First-principles data

Crystal  Space group  System  Theory  Result
half-Heusler LuAuSn  -  -0.8% [001] uniaxial strain  PET-OMAD-S (machine-learned potential)  E_strain 0.490 meV atom⁻¹; uniaxial stress (tension positive) -0.817 GPa
AlBN2  No. 160  (0001) biaxial strain, ε = +2%  TPSS  E_strain 10.90 meV atom⁻¹; mean biaxial stress (tension positive) 10.41 GPa
delta′-NbN  No. 194  +2% strain along the [0001] axis, no transverse cell relaxation  PET-OMAD-S (machine-learned potential)  E_strain 6.714 meV atom⁻¹; uniaxial stress (tension positive) 10.54 GPa
HgBa2CoO4  No. 123  +1.5% strain along the [100] axis, no transverse cell relaxation  PET-OMat-S (machine-learned potential)  E_strain 1.299 meV atom⁻¹; uniaxial stress (tension positive) 1.431 GPa